{"compound": "gaseous Li(MeCp)", "system": "name: (methylcyclopentadienyl)lithium", "method": "binary-encounter-Bethe (BEB) theory on Hartree-Fock orbitals with an ωB97M-V threshold", "remark": "this method missed its lab check", "peak total electron-impact ionization cross section [Å²]": 16.0}
{"compound": "monoclinic Ga2O3", "system": "Cl_O-Li_Ga complex, spin-1/2 center with net charge 0 and roughly C1 symmetry, on the gallium site surrounded by 4 O at 1.84 Å on average and the oxygen site surrounded by 3 Ga at 1.91 Å on average", "method": "r2SCAN on HSE06 geometries", "net spin on all the Cl atoms [electrons]": 0.01, "net spin on all the Ga atoms [electrons]": -0.02, "net spin on all the Li atoms [electrons]": -0.01, "net spin on all the O atoms [electrons]": 1.01}
{"compound": "bixbyite-type Y2O3(111) prefluorinated with 3.1 F/nm² in bridge sites, after uptake of 2.1 HF/nm²", "system": "lateral cell area of 1.94 nm²", "method": "r2SCAN+rVV10", "mean Bader charge (added H bonded to 1 O) [e]": 0.56, "mean H-O bond length (added H bonded to 1 O) [Å]": 0.961}
{"compound": "bare Si(100), with buckled dimers (p(2×2))", "system": "one impact of a neutral 25 eV Br atom, incident along the normal, on a line that passes 1.79 Å from Si at the top and 0.84 Å from Si 1.4 Å below the top, slab at 0 K, at the moment of the greatest force on the projectile", "method": "r2SCAN molecular dynamics", "remark": "one trajectory, not a mean", "force on the projectile [eV/Å]": 14.9, "distance from the projectile to the nearest Si atom [Å]": 1.87, "depth of the projectile (below the host's highest atom, negative above it) [Å]": -0.54, "kinetic energy of the projectile [eV]": 21.76}
{"compound": "bare (-111) surface of the monoclinic polymorph of ZrO2", "system": "ordered monolayer of the sulfonic acid C4H10O3S (R-SO3H → RSO3* + H*, R = butyl, H* on a surface anion), coverage 4.51 molecules nm⁻², 2 per surface cell", "method": "rev-vdW-DF2", "remark": "this kind of calculation missed its lab check; such tilts were far too large", "mean tilt of the tails from the surface normal [degrees]": 19}
{"compound": "4H-SiC", "space_group": "No. 186", "system": "pair made of a vanadium-on-Si substitution and a F interstitial, 4H polytype, charge -2, spin 1, on the hexagonal site of Si, about Cs symmetry, nucleus: C with 3 Si at 1.81 to 1.88 Å and 1 V at 2.08 Å, 2.08 Å from the atom with the most spin, mean of 3 alike", "method": "DD-PBE0 on HSE06 geometries", "isotropic ¹³C hyperfine coupling a [MHz]": -11.3, "axial ¹³C hyperfine coupling b (A∥ = a + 2b) [MHz]": -0.16, "net spin on the atom (in its Voronoi cell) [electrons]": -0.011}
{"compound": "amorphous In-Ga-O with In:Ga = 3:1", "system": "O atom (bonded to 3 In and 1 Ga at 1.86 to 2.50 Å), sample 7, generated by quenching, no defect introduced", "method": "LAK on r2SCAN geometries", "remark": "such values missed their lab check; a learned potential made the glass; the sign means little, as η is near 1", "quadrupole coupling C_Q of ¹⁷O [MHz]": -2.97}
{"compound": "TiSi2", "space_group": "No. 70", "system": "freestanding (111) thin film (t = 0.87 nm), a < b < c setting, 14 atomic layers, Si-terminated on both faces with the cut 0.28 Å above the next Si layer, ordered O adlayer of 4.4 atoms/nm² on the top face, 300 K, current along [1-10]", "method": "DFT-r2SCAN", "remark": "not checked against measurements; partly reconstructed from the ideal cut", "ballistic conductance per width [G₀/nm]": 4.38, "ballistic conductance per cross-sectional area [×10¹⁵ S/m²]": 0.391, "ratio to the bulk's ballistic conductance per area": 0.629, "ratio to the bulk's conductivity (at the same constant relaxation time)": 0.303}
{"compound": "amorphous Al2O3 film on amorphous In3GaZn2O8", "system": "O atom (bonded to 3 Al at 1.79 to 1.82 Å; 5.3 Å into the amorphous Al2O3 from the interface) in a stack", "method": "PBEsol ΔSCF on HSE06 geometries", "remark": "atoms' shifts narrowly missed their lab check; one small model of the interface", "core-level O 1s binding-energy shift (relative to the mean line inside the amorphous Al2O3) [eV]": 0.04, "initial-state part of the O 1s shift (relative to the mean line inside the amorphous Al2O3) [eV]": 0.01, "final-state (screening) part of the O 1s shift (relative to the mean line inside the amorphous Al2O3) [eV]": 0.03}
{"compound": "amorphous In-Ga-Zn oxide (In:Ga:Zn = 1:1:2)", "system": "O atom (neighbours Ga at 1.86 Å (which has 4 O), Zn at 1.95 Å (4 O), Zn at 1.97 Å (4 O), Zn at 2.00 Å (4 O)), defect-free, quenched sample 7, 1 eV broadening, energy scale calibrated to ZnO's measured peak", "method": "r2SCAN with a full core hole", "remark": "not checked against measurements; a learned potential made the glass", "peak cross-section of the O K-edge absorption (1st of 3 peaks) [Mb]": 1.22, "peak cross-section of the O K-edge absorption (2nd of 3 peaks) [Mb]": 1.07, "peak cross-section of the O K-edge absorption (3rd of 3 peaks) [Mb]": 0.51}
{"compound": "zircon-type HfSiO4", "system": "B_Si-Si_Hf complex, charge -2, Cs symmetry, local vibrational mode: the 2nd highest of 3, mostly of atoms other than the defect's B, in a phonon gap", "method": "RPBE at r2SCAN's lattice", "remark": "its lab check passed, but had no case like this", "harmonic wavenumber [cm-1]": 787}
{"compound": "reaction IrCp(CO)2* → Ir(CO)2* + (Cp)* on Ir(111) precovered with 5.6 NH per nm²", "system": "simulation cell of 1.61 nm² in the surface plane", "method": "RPBE//rev-vdW-DF2", "remark": "the layer has a lower arrangement that the search missed; the barrier may be too high, as the path starts above the reactants' lowest state; counts from the reactant's rearranged layer; the top may be too high, as its layer is in a higher form than the reactant's; the search may have missed a lower arrangement of the layer; no saddle was found on the path; it binds differently on the clean surface", "energy of the proposed path's top less that on the clean surface, both relative to the gas [eV]": 2.95}
{"compound": "SiO2 (amorphous, surface OH: 4.1 nm⁻²)", "system": "band of the bend of OH bonded to Si (mixed with the motion of the slab's own bonds; Si-O stretch of OH bonded to Si; the 2nd highest in wavenumber of 3 such; one mode per cell) at the reacting site before the step O-H* + Si(nPr)(OMe)3 → O-Si(OMe)3* + C3H8, lateral cell size 1.5 nm²", "method": "r2SCAN+rVV10", "remark": "such values missed their lab check in r2SCAN+rVV10; one small patch, and a learned potential made the glass; less sure, as it couples to atoms that were held", "harmonic wavenumber [cm-1]": 870}
{"compound": "sinoite (Si2N2O)", "system": "P_Si-P_Si complex, charge -1, spin 1/2, about C1 symmetry, nucleus: Si with 1 O at 1.63 Å and 3 N at 1.71 to 1.74 Å, 2.98 Å from the atom with the most spin", "method": "r2SCAN on HSE06 geometries", "remark": "this charge is never the stable one", "net spin on the atom (in its Voronoi cell) [electrons]": 0.013}
{"compound": "pseudomorphic Al0.25Ga0.75N on GaN(0001)", "system": "N atom (bonded to 4 Ga at 1.93 to 1.97 Å; 3.2 Å from the defect's centre; 6.2 Å into the GaN from the interface at the N face (000-1) of GaN) at an N vacancy (charge +1; 6.2 Å into the GaN from the interface at the N face (000-1) of GaN) in a stack", "method": "HSE06 ΔSCF", "remark": "atoms' shifts narrowly missed their lab check; one small model of the interface; the alloy is an ordered stand-in", "core-level N 1s binding-energy shift (relative to the mean line inside the GaN without the defect) [eV]": 0.41}
{"compound": "a-InGaZnO (In:Ga:Zn = 2:1:1)", "system": "O atom (bonded to 1 In, 1 Ga and 1 Zn; 3.99 Å from the defect) at an O vacancy with one H 2.3 Å away (charge -1; as H on metal; the missing O was bonded to 1 In and 2 Ga; the metals nearest to the vacant site are Ga at 1.7 Å, In at 1.7 Å, Ga at 2.2 Å, Zn at 3.2 Å and In at 3.2 Å)", "method": "DFT-r2SCAN", "remark": "such values missed their lab check; a learned potential made the glass; it may ionize in a larger cell; metals trap two of the electrons, and in HSE06 such forms are almost never as stable as charge +1", "quadrupole coupling C_Q of ¹⁷O [MHz]": 5.01, "field-gradient asymmetry η": 0.73}